Computed values

tetragonal TaMo4 (I4/mmm, No. 139), neutral antisite Mo on the Ta sublattice, 25-atom cell, Ta-rich
functional: r²SCAN
E_form: 0.79 eV

rhombohedral Mg2CoWO6 (R3, No. 146), neutral Li interstitial defect, 40-atom cell, from the pure elements
functional: revTPSS
remark: doubtful: it includes the strain energy of another functional's geometry
E_form: -0.89 eV

tetragonal Ge2Si3 (I-4m2, No. 119), neutral vacancy on the Si sublattice (site 3 of 3), 30-atom cell, Ge-rich
functional: HSE
remark: doubtful: it includes the strain energy of another functional's geometry
E_form: 3.83 eV

orthorhombic Ba3Ge2Si2 (Immm, No. 71), neutral vacancy on the Si sublattice, 35-atom cell, from the pure elements
functional: PET-OMAD-S (machine-learned potential)
E_form: 0.66 eV

monoclinic K2CaSnO4 (P2/m, No. 10), neutral antisite Ca on the K sublattice (site 2 of 2), 32-atom cell, from the pure elements
functional: PET-OMat-S+D3(BJ) (machine-learned potential)
E_form: -1.73 eV

monoclinic CaB2S4 (Cc, No. 9), neutral vacancy on the B sublattice (3-fold site), 42-atom cell, from the pure elements
functional: r2SCAN+D4
remark: doubtful: it includes the strain energy of another functional's geometry
E_form: 2.61 eV

ZrTe, neutral vacancy on the Te sublattice in a sheet, 36-atom cell, Zr-rich
functional: GGA-PBEsol
E_form: 1.14 eV

trigonal NiAl (P-3m1, No. 164), neutral O interstitial defect, 54-atom cell, Al-rich
functional: r²SCAN
remark: doubtful: the cells may be in different spin or electronic states, so their differences needn't come from the stated change
E_form: -3.97 eV

ZrIrIn5 (P4/mmm), neutral Ir vacancy, 28-atom cell, from the pure elements
functional: HSE
remark: doubtful: it includes the strain energy of another functional's geometry
E_form: 1.45 eV

tetragonal Ti2Ta5Nb (I4/mmm, No. 139), neutral vacancy on the Ta sublattice (next to 8 Ta), 32-atom cell, from the pure elements
functional: r2SCAN+SOC
E_form: 2.69 eV

tetragonal SrScPd2Al (I-4m2, No. 119), neutral Sr interstitial, 25-atom cell, from the pure elements
functional: SevenNet-0 (machine-learned potential)
E_form: 2.93 eV

triclinic Ge8S3SeTe4 (P1, No. 1), neutral vacancy on the Te sublattice (site 3 of 4), 32-atom cell, from the pure elements
functional: HSE
remark: doubtful: it includes the strain energy of another functional's geometry
E_form: 1.63 eV

cubic CaY6Se8 (Fm-3m, No. 225), neutral vacancy on the Se sublattice (6-fold site), 60-atom cell, from the pure elements
functional: r2SCAN+SOC
remark: doubtful
E_form: 4.17 eV

rhombohedral MnBi2GeS6 (R3, No. 146), neutral vacancy on the Bi sublattice (site 1 of 2), 30-atom cell, from the pure elements
functional: AM05
remark: not the ground state; doubtful: it includes the strain energy of another functional's geometry
E_form: 2.21 eV

tetragonal Ba2CaCr2O6 (I4/mmm, No. 139), neutral vacancy on the Ba sublattice, 44-atom cell, from the pure elements
functional: SOGGA
remark: doubtful: it includes the strain energy of another functional's geometry
E_form: 4.37 eV

triclinic Sc3Hf4Zr4 (P-1, No. 2), neutral vacancy on the Sc sublattice (next to 5 Hf, 2 Sc and 5 Zr), 44-atom cell, from the pure elements
functional: SG4
remark: doubtful: it includes the strain energy of another functional's geometry
E_form: 2.29 eV

rhombohedral TiRuO3 (R-3, No. 148), neutral vacancy on the O sublattice, 40-atom cell, from the pure elements
functional: HSE
remark: doubtful: it includes the strain energy of another functional's geometry
E_form: 4.19 eV

SrAg2RhF8 (P2/m), neutral Ag vacancy, 36-atom cell, from the pure elements
functional: HSE
remark: doubtful: it includes the strain energy of another functional's geometry
E_form: 1.27 eV

orthorhombic Ga3Al2B3P8 (P222, No. 16), neutral vacancy on the P sublattice (next to 1 B), 32-atom cell, from the pure elements
functional: r²SCAN
E_form: 3.03 eV

orthorhombic SrCuMnSe3 (Cmcm, No. 63), neutral Se interstitial, 36-atom cell, from the pure elements
functional: GGA-PBEsol
E_form: 1.34 eV

montebrasite (LiHAlPO5), neutral vacancy on the Al sublattice (site 2 of 2), 36-atom cell, from the pure elements
functional: rev-vdW-DF2
remark: doubtful: it includes the strain energy of another functional's geometry
E_form: 13.39 eV

tetragonal CuCoAs (P4/nmm, No. 129), neutral antisite Co on the Cu sublattice, 24-atom cell, from the pure elements
functional: r²SCAN
remark: doubtful
E_form: 0.24 eV

InAl5N5P (Cm), neutral N vacancy (site 3 of 5), 36-atom cell, from the pure elements
functional: N12
remark: doubtful: it includes the strain energy of another functional's geometry
E_form: 3.91 eV

rhombohedral AlSnS2 (R-3m, No. 166), neutral antisite Al on the Sn sublattice, 28-atom cell, from the pure elements
functional: r²SCAN
E_form: 0.12 eV